Calculated properties

formula & symmetry & system & theory & WF [eV] \\
\hline
Heusler ScPd$_2$Pb(111) slab & - & - & r2SCAN & 4.48 \\
Hf$_2$Nb$_2$Mn$_6$GaAl(11$\bar{2}$2) slab & P$\bar{3}$m1, no. 164 & - & r2SCAN & 4.01 \\
Fe$_6$CoPt(210) slab & Pm$\bar{3}$, no. 200 & - & r2SCAN & 4.37 \\
TiNiP(110) slab & Pnma, no. 62 & nonmagnetic calculation & r2SCAN & 4.30 \\